{"formula": "clean W(110) surface", "case": "reaction Hf(NMe2)4 → C8H23HfN4* + H* (by C-H scission; Hf(NMe2)4 = tetrakis(dimethylamido)hafnium) at a full inhibitor layer of aniline (bound by aniline → C6H6N* + ½ H2; 2.0 per nm²), 1.48 nm² periodic slab, gas held at 10 Pa", "xc": "transition-state theory on rev-vdW-DF2//r²SCAN+rVV10", "remark": "not checked against measurements; with estimated vibrations", "log10 of the back-reaction rate constant in s⁻¹ at 250 °C": 4.4, "log10 of the fraction of impinging molecules that react at 250 °C": -7.1}
{"formula": "bare TiN(100)", "case": "reaction [CHO2]* + MoCl5 → Cl* + [CHO2]MoCl4* at a full inhibitor layer of HCOOH (bound by HCOOH → CHO2* + ½ H2; 5.6 per nm²), 1.78 nm² cell, gas at 10 Pa", "xc": "transition-state theory on rev-vdW-DF2//r²SCAN+rVV10", "remark": "not checked against measurements; each molecule is taken to wait as the bound ion; from a constrained structure, not a true saddle; its electronic state is in doubt; with estimated vibrations", "log10 of the back-reaction rate constant in s⁻¹ at 400 °C": 4.7}